| Crystal | Space group | Case | Functional | Remark | Result |
|---|---|---|---|---|---|
| (0001)-oriented wurtzite Zn₀.₆₇Mg₀.₃₃O between short-circuited hafnium-terminated HfN(111) electrodes | - | 8 cation planes thick, ordered alloy with zigzag chains of the rarer cation, rock-salt HfN strained to fit the film, single domain | LDA on r2SCAN+rVV10 geometries | not checked against measurements; an interface reacted; carriers spilled into the film in r2SCAN+rVV10, so barriers and fields reflect a pinned band edge, not the interface | out-of-plane electric field in the film (negative when opposite to the polarization) -4.0 MV/cm |
| clean Mo(110) single-crystal surface | - | ordered monolayer of the carboxylic acid C12H25NO2 (R-COOH → RCOO* + ½ H2, R = 11-aminoundecyl), 3.58 molecules per nm², 1 per cell | rev-vdW-DF2 | this kind of calculation missed its lab check; such changes were mostly too negative; a carboxylate has bent over, and binds through its carbon too | WF shift vs. uncoated substrate -1.76 eV |
| amorphous InGaZnO₄ bearing 6.9 OH groups per square nanometer | - | Br atom (in Br2HOSn; bonded to Sn; one of 2 alike) of the adsorbed product of the step O-SnBr3* + H2O → O-SnBr2(OH)* + HBr (earlier: SnBr4 binds at O-H and loses Br as HBr), coverage 0.86 per nm² | HSE06 ΔSCF on r2SCAN+rVV10 geometries | its lab check passed, but had no case like this; one small patch, and a learned potential made the glass; the surface is metastable, as it has a lower form; the product may have lower forms | Br 3d5/2 core-level binding energy (CLBE, from the surface's pre-adsorption vacuum level, aligned to one measured peak) 73.84 eV |
| surface reaction SiHI₂_ads → SiHI_ads + I_ads on Ti₅Si₃(0001), Si/Ti termination | - | - | harmonic transition-state theory on rev-vdW-DF2 | this method missed its lab check on barriers; the program warned about an electronic state; further bonds break past the saddle | decadic logarithm of the forward rate coefficient in s⁻¹ at 200 °C 4.5; decadic logarithm of the forward rate coefficient in s⁻¹ at 300 °C 6.0; decadic logarithm of the forward rate coefficient in s⁻¹ at 400 °C 7.0; log10(k_rev/s⁻¹) at 300 °C, per site at unit coverages -5.4 |
| amorphous In-Zn oxide (In:Zn = 5:1) | - | H atom (of a hydroxyl; nearest O at 1.003 and 1.68 Å; its O has In at 2.12 Å (which has 6 O), In at 2.24 Å (4 O), In at 2.50 Å (6 O)) at interstitial H (charge -1; as a hydroxyl; nearest metals Zn at 2.4 Å, In at 2.6 Å, In at 2.9 Å, In at 3.0 Å and In at 3.0 Å) | HSE06 on r2SCAN geometries | such values missed their lab check, which had only other elements; a learned potential made the glass; the structure isn't a minimum in HSE06; it may ionize in a larger cell; metals trap two of the electrons, and in HSE06 such forms are almost never as stable as charge +1; includes a lasting rearrangement of the glass | C_Q(²H) 0.186 MHz; EFG asymmetry parameter η 0.05 |
| W(100) without adsorbates | - | one impact of a neutral 15 eV He atom, incident along the normal, on a line that passes 1.46 Å from W at the top and 1.59 Å from W at the top, slab at 0 K | r2SCAN+rVV10 on r2SCAN geometries | not checked against measurements; one trajectory, not a mean; too near zero to tell its sign | reaction energy for initial slab + free projectile → relaxed slab + outgoing species at rest -0.11 eV |
| reconstructed β-Si₃N₄(0001) surface, free of adsorbates | - | one impact of a neutral 5 eV O atom, incident along the normal, aimed at a point 0.1 Å from the highest Si atom, on a line that passes 0.10 Å from Si 0.6 Å below the top and 1.66 Å from N at the top, slab at 0 K, depths below the host's highest atom, negative above it | r2SCAN molecular dynamics | the total energy wasn't well conserved; one trajectory, not a mean | projectile KE after 1.1 fs 5.11 eV; projectile KE after 9.1 fs 5.27 eV; projectile KE after 16.9 fs 5.72 eV; projectile KE after 24.5 fs 4.68 eV; projectile KE after 28.3 fs 0.48 eV; projectile KE after 40.3 fs 1.62 eV |
| interstitial H near the HfO₂/GaN(0001) interface | - | 0.1 Å into the GaN from interface 2, the N face, (000-1), of GaN against HfO2, bonded to 1 N at charge +1, bonded to 3 Hf at charge -1 | hybrid DFT (HSE06) | one site in one model | spin-only total magnetic moment of the supercell, charge state -1 0.00 Bohr magnetons; shortest bond length of the H atom, to Hf, charge state -1 1.912 angstrom; IAO partial charge on H (charge state -1) -0.19 e |
| splitting of the Si–Br bond in Si(SiH₃)₃–Br (a cluster mimicking Si after halogen-based etching) by molecular water under aqueous conditions | - | 2 further explicit waters, in pure water, associative path | B3LYP-D4/C-PCM | this method missed its lab check; rough, as its top isn't a saddle | Gibbs free energy at 25 °C of the upper point relative to the lower point (points taken from the ωB97M-V barrier) 33.7 kJ mol⁻¹ |
| Si–O bond cleavage in SiF₃-OSi(OH)₃ (SiO₂ cluster model) by HO₂⁻ in aqueous solution with the anion's O–O bond left intact | - | 3 further explicit waters, etchant at 1 mol/L, associative path | LC-ωPBE-D3(BJ)/SMD//B3LYP-D4 | this method missed its lab check; the change with temperature is unreliable | decadic logarithm of the Eyring–Polanyi rate per bond in s⁻¹ at 80 °C with etchant at 1 mol dm⁻³ 6.2 |
| H-terminated Si(100)-(2×1) (one H per dimer atom) | - | band of the symmetric C-H stretch of CH3 bonded to N (2 modes per cell) at the reacting site after the step Si-H* + Mo(NtBu)2(NMe2)2 → Si-Mo(NtBu)2(NMe2)* + HNMe2, 1.2 nm² cell | DFT (PBEsol) | not checked against measurements; the product may have lower forms; rough, from few k-points | I_IR per cell (in-plane, x + y) 190 km/mol |
| initially pristine α-MoO₃(010) with HBr adsorbed at 3.1 nm⁻² | - | 1.29 nm² cell | r2SCAN+rVV10 | a rebuilt layer, which a real surface needn't reach; the slab may be too thin | ΔE_vac vs. the unmodified surface (referenced to the potential deep in the slab) -0.39 eV |
| reaction Si2H6* + F* → SiH3SiH2* + HF* on Ru/Si-terminated CsCl-type RuSi(110) precovered with 12.3 F per nm² | - | 0.97 nm² cell | RPBE//rev-vdW-DF2 | the surface itself rearranges; the layer rearranges into a lower form than its reference; a pose with a barely broken bond is lower; an adsorbate has partly split; an adsorbed state may be short-lived; the layer has a lower arrangement that the search missed; may include a further rebuilding of the surface; only an estimate, as no saddle converged | E_a,rev (from separately adsorbed products) 0.98 eV |
| surface step Ru(acac)3* → Ru(acac)2* + acac* on a slab of Ru(101̄5) carrying 1.2 preadsorbed acetylacetonate per nm² | - | 1.69 nm² cell, acac: acetylacetonate | harmonic transition-state theory on r2SCAN+rVV10//rev-vdW-DF2 | the same calculation in rev-vdW-DF2 missed its lab check on clean surfaces' barriers; the barrier may be far too high, as the path may not begin at the reactant's lowest pose; may be too fast, as any rise to the separated fragments isn't counted | decadic logarithm of the forward rate coefficient in s⁻¹ at 200 °C 5.8; decadic logarithm of the forward rate coefficient in s⁻¹ at 300 °C 7.2; decadic logarithm of the forward rate coefficient in s⁻¹ at 400 °C 8.2; base-10 logarithm of the reaction probability per incident gas molecule at 300 °C, if not blocked by the layer 0.0 |
| gas-phase oxygen transfer Rh(C2H4)2(acac) + N2O → RhO(C2H4)2(acac) + N2 | - | acac: acetylacetonate | transition-state theory with Eckart tunneling on ωB97M-V//ωB97X-D3(BJ) | this method missed its lab check on rates; needs a change of spin, so may be far slower; a far lower saddle may exist | log10 of the per-collision reaction efficiency for the triplet channel at 100 °C in the high-pressure limit -27.6; log10 of the per-collision reaction efficiency for the triplet channel at 200 °C in the high-pressure limit -22.4; log10 of the per-collision reaction efficiency for the triplet channel at 300 °C in the high-pressure limit -19.0; log10 of the per-collision reaction efficiency for the triplet channel at 400 °C in the high-pressure limit -16.6 |
| SiO₂ | - | recoiling Si atom, α-quartz structure, bonded to 4 O, 180-atom cell at 0 K, kicked about 3° off [11-20], 56° from pointing at a bonded neighbour, on a line that passes 0.3 Å from the Si atom 4.9 Å ahead, one trajectory after a recoil of 35.7 eV | r2SCAN molecular dynamics | - | potential energy relative to the perfect crystal at 415.09 fs 14.24 eV |
| α-Ga₂O₃:F (R-3c) with F_O on 2.08% of O sites, 1.3×10²¹ cm⁻³ | - | periodic array of neutral dopants, at the undoped r2SCAN lattice | DFT (r2SCAN) | the same calculation in HSE06 missed its lab check | spin-orbit correction to the optical effective mass m*_opt in a rigid-band model of the pristine host at equal electron density 0.0 % |
| amorphous HfO₂ with 6.7 F atoms/nm² | - | surface Hf atom (bonded to 3 O and 4 F, and to N of the adsorbate; 2.6 Å below the adsorbate-free surface's top heavy atom) beside intact adsorbed SiMe3(NHSiMe3), coverage 0.84 per nm² | PBEsol ΔSCF on r2SCAN+rVV10 geometries | its lab check passed, but had no case like this; one small patch, and a learned potential made the glass; the surface is metastable, as it has a lower form; less sure for a transition metal in a compound | XPS chemical shift of Hf 4f7/2 from the substrate component 0.67 eV |
| platinum at the Σ5 (210)[001] symmetric tilt grain boundary in fcc rhodium | - | substituting for Rh 3.7 Å from the boundary plane, one solute atom per 0.81 nm² | DFT (r2SCAN) | this method missed its lab check | solute binding energy relative to a substitutional site in bulk Rh, negative if bound 0.00 eV |
| the gas-phase silylation NbI5 + Si2H6 → Nb(SiH3)I4 + SiH3I | - | - | ωB97X-D3(BJ) | - | entropy of reaction at 298 K and 1 bar 5.3 J/(mol K) |
| O_i near SiO₂/4H-SiC on the polar (0001) and (0001̄) faces (model 3) | - | 0.7 Å into the amorphous SiO2 from interface 1, the Si face, (0001), of 4H-SiC against SiO2, bonded to 1 C + 1 Si at charge +2, bonded to 2 Si at charge -2 | hybrid DFT (HSE06) | one site in one model; a metastable level; this method missed its lab check; includes rebonding | optical transition level for charge +1 → 0 above E_V of 4H-SiC 1.72 eV; E(q = 0, geometry of q = +1) − E(q = 0, relaxed geometry) 1.43 eV; offset ΔQ of the potential energy minima in the configuration coordinate diagram, +1/0 2.3 amu^½ Å |
| V_O–2F complex near the interface of a-Hf₀.₅Zr₀.₅O₂ on a-SiO₂ | - | 1.2 Å into the amorphous Hf0.5Zr0.5O2 from interface 1 | DFT (r2SCAN) | one site in one model; includes a wider rearrangement of the stack; not checked against measurements | passivation energy gain relative to 2 free F atoms (positive = bound), for charge 0 both with and without the added atoms 12.62 eV; binding energy of 2 F relative to free atoms (positive = bound), with the Fermi level at the conduction band minimum of amorphous Hf₀.₅Zr₀.₅O₂ 12.62 eV |
| pristine (101̄0) face of AlN | - | ordered monolayer of the thiol C11H22S (R-SH → RS* + H*, R = undec-10-enyl, H* on a surface anion), 4.32 molecules per nm², 2 per cell | rev-vdW-DF2 | not checked against measurements | energy of reaction per attached molecule starting from the unfunctionalised substrate and the gas (negative if downhill) -3.77 eV; SAM formation energy per area vs the unfunctionalized surface and gas-phase precursor (favorable when negative) -16.3 eV/nm² |
| uncovered (110) face of tantalum | - | Si atom (in SiH; bonded to H, and to 4 Ta of the surface) of the adsorbed product of the step SiH3* → SiH2* + H* (earlier: SiH4 dissociates at its bond to H), coverage 0.81 per nm² | r2SCAN on r2SCAN+rVV10 geometries | the product may have lower forms | Si Bader charge (ground state) 0.34 e; final-state partial charge on Si from Bader analysis, including the charge of the core hole -0.37 e; ΔN_Bader of the adsorbate (core-hole state minus ground state, overestimates charge transfer) 1.37 |
| hexagonal TaSi₂ | P6₂22 | Y_Si defect, rich limits set by the pure elements or spontaneous vacancies, ignoring other compounds | optB86b-vdW on r2SCAN geometries | not checked against measurements | Y impurity formation energy in the Ta-rich limit, referenced to bulk Y 2.13 eV; Y impurity formation energy in the Si-rich limit, referenced to bulk Y 2.81 eV |
| I-covered Ni(111) (1.2 I atoms per nm² on the terrace) | - | etch step *Ni + *I → NiI(g) (the Ni is an adatom, and takes I from the terrace), 0.83 nm² cell | rev-vdW-DF2//r2SCAN+rVV10 | not checked against measurements; its electronic state is in doubt; the open-shell product is less sure | energy change of reaction through to fully separated products 3.65 eV; product desorption energy 3.65 eV; product desorption energy from the most stable adsorption geometry found 3.76 eV |
| sapphire (Al₂O₃) | - | C_Al–Cl_O pair, charge +1, spin 1/2, about C1 symmetry, nucleus: Cl with 3 Al at 2.13 to 2.27 Å and 1 C at 2.39 Å, part of the defect, 2.39 Å from the atom with the most spin | DD-PBE0 on HSE06 geometries | - | Voronoi spin population of the atom 0.051 electrons |
| amorphous ternary oxide containing indium and zinc in a mole ratio of 1 to 5 | - | O atom (bonded to 2 In and 2 Zn; 3.61 Å from the defect) at an O vacancy holding one H (charge -1; as H on metal; the missing O was bonded to 2 In and 1 Zn; nearest metals In at 1.7 Å, Zn at 1.8 Å, In at 2.6 Å, Zn at 2.8 Å and In at 3.0 Å) | HSE06 on r2SCAN geometries | such values missed their lab check; a learned potential made the glass; it may ionize in a larger cell; metals trap two of the electrons, and in HSE06 such forms are almost never as stable as charge +1; the sign means little, as η is near 1 | ¹⁷O quadrupolar coupling constant C_Q -3.56 MHz |
| amorphous ternary oxide containing indium and gallium in a mole ratio of 1 to 2 | - | O atom (bonded to 2 Ga; 3.58 Å from the defect) at an O vacancy (charge +2; the missing O was bonded to 2 In and 1 Ga; nearest metals In at 2.2 Å, In at 2.3 Å, Ga at 2.8 Å, Ga at 3.3 Å and Ga at 3.5 Å) | HSE06 on r2SCAN geometries | such values missed their lab check; a learned potential made the glass; includes a lasting rearrangement of the glass | ¹⁷O quadrupolar coupling constant C_Q 5.18 MHz |
| defect complex of an oxygen vacancy and an added hydrogen atom near the a-Al₂O₃/a-SiO₂ heterointerface | - | 2.6 Å into the amorphous Al2O3 from interface 1 | hybrid DFT (HSE06) | one site in one model; the passivant doesn't stay bonded at the defect; includes a wider rearrangement of the stack; its depth differs with its charge; this method missed its lab check | +3/+1 trap level above the valence band edge of amorphous Al₂O₃ 2.75 eV |
| orthorhombic MgZnO₂ | Pmc2₁ | Er_Mg defect, an ordered alloy | r2SCAN with HSE06 band edges | a further charge may be stable; this method missed its lab check | maximum stable charge state, q_max 1 e; minimum stable charge state 0.00 e |
| in-plane B diffusion at the Ir(111)/TiN(111) coincidence interface (Ti-terminated TiN) | - | matched at 16:13 surface cells, rotated by 13.9°, TiN strained by 0.8% and 0.8% | DFT (r2SCAN) | this method missed its lab check; an idealized interface | segregation energy from the Ir lattice interior, most stable bulk site as reference (negative = stable segregation) -0.84 eV |